{"formula": "Cd2BiSbGa2S8", "sg": "C2", "xc": "PBE+D4", "remark": "doubtful: it includes the strain energy of another functional's geometry", "enthalpy of mixing ΔH_mix from the I-4 end members CdBiGaS4 and CdSbGaS4 [meV/atom]": 0.400}